Calculated properties

MnIn2GeO6 [R3]; DFT (r2SCAN); largest spin moment on one atom 4.290 μB